| Compound | Space group | System | Method | Remark | Result |
|---|---|---|---|---|---|
| Ag in place of one Al atom 4.3 Å below the Al/Rh-terminated RhAl(110) surface | - | - | r2SCAN+rVV10 on rescaled rev-vdW-DF2 geometries | the same calculation in rev-vdW-DF2 missed its lab check on pure metals | substitution energy of Ag for Al relative to bulk Ag and bulk Al 3.02 eV |
| Cr-doped monoclinic HfO₂ (P21/c) with Cr on 12.5% of cation sites and charge-compensating vacancies on 3.12% of O sites | - | relaxed lattice parameters and positions (zero stress), one Hf₂₈Cr₄O₆₂ SQS, no configurational averaging | r2SCAN | not checked against measurements | shortest pseudocubic lattice parameter 5.111 Å; intermediate edge length of the pseudocubic cell 5.127 Å; longest pseudocubic lattice parameter 5.285 Å |
| Ga(C₂H₃O₃)(H₂O)₄²⁺ (aq) | - | octahedral, singlet, ligand bound by 1 alcohol OH and 1 carboxyl O, protonated at coordinated alcohol O; ligand, in any protonation state: glycolate | B3LYP-D4/C-PCM with 12 explicit outer waters | - | mean coordination bond length ⟨Ga–O(carboxyl)⟩ 1.956 Å; mean bond length from Ga to the ligand's alcohol OH 2.038 Å; mean Ga–O(H2O) bond length 1.993 Å; number of solute–outer water hydrogen bonds with the solute as donor 9; number of hydrogen bonds accepted from outer-sphere water molecules 2 |
| cubic nickel (Ni) | Fm-3m, no. 225 | under [110] uniaxial tensile stress | RPBE | not checked against measurements | critical engineering strain εc at peak tensile stress 8.5 % |
| low-cristobalite SiO₂ (101) facet terminated by single silanols at 4.9/nm² | - | surface O atom (bonded to H and Si, and to Ge of the adsorbate; donating an H bond to O; level with the adsorbate-free surface's top heavy atom) beside intact adsorbed GeCl2, coverage = 0.61/nm2 | PBEsol ΔSCF on r2SCAN+rVV10 geometries | its lab check passed, but had no case like this | O 1s XPS binding energy referred to the vacuum level of the surface before adsorption and calibrated to a single measured peak 539.19 eV; oxygen 1s core-electron binding energy shift (ΔCEBE) from the same level in the substrate 1.25 eV |
| clean (110) surface of tungsten in comparison with amorphous SiO₂ bearing 4.1 OH per square nanometer | - | initial uptake of tricarbonyl(trimethylenemethane)ruthenium with no inhibitor, under 10 Pa of precursor | transition-state theory on rev-vdW-DF2//r2SCAN+rVV10 (no better than guessing on published processes) | this method missed its lab check on sticking probabilities; first steps on ideal surfaces, not a film's selectivity; one patch of a glass that a learned potential made; the reference surface relaxed to a lower form; the slab has a lower form; this approach missed its lab check on selectivity; uptake on W(110) may be too high | log10 of the uptake selectivity for W(110) over SiO₂ (ratio of rates) at 150 °C 8.7 |
| antipolar Pbca phase of Hf₀.₅Zr₀.₅O₂ with 6.25% Ti substitution on the cation sublattice | - | on a (111) polar-phase template at +1% epitaxial strain, in its own energetically favored orientation, one Hf₁₅Zr₁₅Ti₂O₆₄ quasirandom configuration | r2SCAN+rVV10 | - | average Bader charge of Ti 2.35 e; average Bader charge of Hf 2.73 e; average Bader charge of Zr 2.69 e; average Bader charge of O -1.34 e |
| monoclinic zirconium dioxide | P2₁/c, no. 14 | native O interstitial, charge +2, C1 symmetry, local vibrational mode: the only one | HSE06 at r2SCAN's lattice | its lab check passed, but had no case like this; may lie within the host's longitudinal optical band | harmonic wavenumber ν̃ 954 cm^-1 |
| (001)-oriented polar orthorhombic HfO₂ (space group Pca2_1) between short-circuited (111)-oriented aluminum electrodes | - | 8 cation planes thick, fcc Al strained to fit the film, abrupt single-domain model, polarization counted from cubic fluorite, at the interface that the polarization points away from | r2SCAN+rVV10 | not checked against measurements; the electrode is strained by up to 7.3% | interfacial O–Al contact density (O in the film, Al in the electrode) 7.6 per nm²; smallest interatomic separation between film-side O and electrode-side Al 1.79 Å; average O(film)–Al(electrode) contact distance 1.79 Å; interfacial Hf–Al contact density (Hf in the film, Al in the electrode) 22.9 per nm²; smallest interatomic separation between film-side Hf and electrode-side Al 3.43 Å; average Hf(film)–Al(electrode) contact distance 3.48 Å |
| amorphous In-Ga-Zn oxide (In:Ga:Zn = 1:3:2) | - | O atom (bonded to 1 In and 2 Ga; 3.38 Å from the defect) at interstitial H (charge +1; as a hydroxyl; nearest metals Zn at 2.4 Å, In at 2.5 Å, In at 2.8 Å, Ga at 2.9 Å and Zn at 2.9 Å) | r2SCAN | not checked against measurements; a learned potential made the glass; without the cell's charged background, about 0.2 eV higher per unit of positive charge; with the core hole its sign may differ | ΔEB(O 1s, initial state) with respect to the pristine-film O average 0.01 eV; defect-induced initial-state shift in the O 1s binding energy of the same atom 0.01 eV |
| Σ99 (557)[1-10] symmetric tilt grain boundary in diamond-cubic Si | - | - | r2SCAN | a lower structure may exist; may depend on the cell's size | largest interstitial void radius, measured to the nearest nucleus 2.87 Å |
| Si-N bond breaking in silicon nitride (modeled by the cluster Si(NHSiH₃)₂F-NHSiH₃) by an aqueous etchant of HF plus HCl | - | explicit solvation by 3 extra waters, 1 molar etchant in preassociated form, associative channel | PBE0-D3(BJ)/SMD//B3LYP-D4 | this method missed its lab check | ΔG(separated reactants → reactant complex) at 25 °C 16.8 kJ mol⁻¹; first transition-state free energy referenced to the reactants at infinite separation (silicon–fluorine bond formation, 25 °C) 32.7 kJ mol⁻¹; Gibbs energy change from the separated reactants to the first intermediate (adduct) at 25 °C -9.4 kJ mol⁻¹; TS2 free energy referenced to the free reactants (H-transfer step, T = 25 °C) -9.1 kJ mol⁻¹; Gibbs free energy of the second intermediate (adduct) relative to the separated reactants at 25 °C -19.6 kJ mol⁻¹; ΔG(TS3, Si–O formation) vs. separated reactants at 25 °C -0.9 kJ mol⁻¹ |
| SiCl₂I₂* on the Si-terminated RhSi(011) surface (MnP structure type, axes b < a < c) | - | - | r2SCAN+rVV10//rev-vdW-DF2 | the same calculation in rev-vdW-DF2 missed its lab check on binding energies | harmonic Gibbs free energy of adsorption at 10 Pa and 200 °C 0.42 eV; harmonic Gibbs free energy of adsorption at 10 Pa and 300 °C 0.67 eV; harmonic Gibbs free energy of adsorption at 10 Pa and 400 °C 0.93 eV |
| gas-phase ion-pair formation e⁻ + InMe2(NH2) → InMe(NH2)⁺ + CH3⁻ + e⁻ | - | - | CCSD(T)//ωB97X-D3(BJ) | not checked against measurements | Eth (thermochemical, 0 K) 8.95 eV |
| clean (0001) face of hexagonal-phase La₂O₃ | - | reaction La* + SiBr4(g) → [1 Si in La's place, with 1 Br adsorbed]* + LaBr3(g) at a top La atom (originally bonded to 6 O), periodic surface cell, 1.20 nm² in area | RPBE//r2SCAN+rVV10 | not checked against measurements | conversion reaction energy -1.66 eV |
| reaction Rh(acac)3* → Rh(CH3C(O)CHC(CH2)O)(acac)2* + H* on Rh(111) precovered with 15.9 Si per nm² | - | 1.57 nm² cell, acac: acetylacetonate | RPBE//rev-vdW-DF2 | the reactant is unbound in this method, so this means little | activation energy from the adsorbed reactant 2.42 eV |
| substitutional nitrogen impurity (N_O) in low-density (5.24 g cm⁻³) amorphous InGaZnO₄ | - | first shell of the O site before the defect is introduced: Ga at 1.82 Å, In at 2.15 and 2.19 Å | HISS | a learned potential made the glass; not checked against measurements, and a related check on crystals missed; one site in one model | ΔE_rxn of O vacancy filling (½N₂ reference, charge 0 → -1, EF = EC, negative when favored) -0.04 eV; ΔE_rxn of O vacancy filling (½N₂ reference, charge +2 → -1, EF = EC, negative when favored) -1.41 eV |
| perovskite SrTiO₃ supercell of 8 formula units with 1 Sr replaced by La and another 1 by Na | - | stress-free C2 cell, most stable ordering found, pseudocubic frame with a ≤ b ≤ c | PBEsol on r2SCAN+rVV10 geometries | not checked against measurements | mean Born dynamical charge of lanthanum in the a direction 4.16 e; average La Born charge Z* parallel to b 4.16 e; ⟨Z*cc⟩ of La 4.11 e; mean Born dynamical charge of titanium in the a direction 7.17 e; average Ti Born charge Z* parallel to b 7.17 e; ⟨Z*cc⟩ of Ti 7.13 e |
| gaseous LaOBr | - | name: bromooxolanthanum | ωB97M-V without VV10//ωB97X-D3(BJ) | - | permanent dipole moment 8.04 D |
| La2Ni2I | P-6m2 | r2SCAN structure | r2SCAN | without dispersion, so weakly bound layers or chains may lie too far apart | average Fermi velocity 2.74 ×10⁵ m/s |
| loss of one CH₃CH(CH₂)CH₃ ligand from Al(CH₃CH(CH₂)CH₃)2Cl* to form Al(CH₃CH(CH₂)CH₃)Cl* and CH₃CH(CH₂)CH₃* on aluminum-terminated Al₃Ta(110) | - | - | optB88-vdW//rev-vdW-DF2 | the same calculation in rev-vdW-DF2 missed its lab check; the top lies below the separated reactants or products | Ea,app (from the gas-phase reactant) -1.66 eV |
| the aqueous oxidation of the Si-Si bond of SiH2(SiH3)-SiH3 (a cluster model of silicon) by HO2⁻ | - | 3 further explicit waters, etchant at 1 mol/L, an alternative to the lowest path found, multistep oxidation | LC-ωPBE-D3(BJ)/SMD//B3LYP-D4 | this method missed its lab check | Gibbs free energy barrier at 25 °C (largest rise from the reactants or any preceding minimum) 86.7 kJ mol⁻¹ |
| gaseous AlMe(tBu)⁻ | - | singlet, anion of: (tert-butyl)(methyl)aluminium | ωB97X-D3(BJ) | - | center-to-ligand d_min(Al–C) 2.050 Å; longest Al(center)–C(ligand) distance 2.091 Å; bond angle ∠(C–Al–C) 99 degrees |
| Si vacancy near the interface of coherently strained Si₀.₇₅Ge₀.₂₅ on a Si(001) substrate | - | 3.4 Å into the Si0.75Ge0.25 from interface 1, at a site bonded to 4 Si, Fermi level at the VBM of Si0.75Ge0.25, against Si | r2SCAN | one site in one model; not checked against measurements | formation energy (q = +2) 4.20 eV; formation energy (q = +1) 3.94 eV; formation energy (q = -2) 4.04 eV |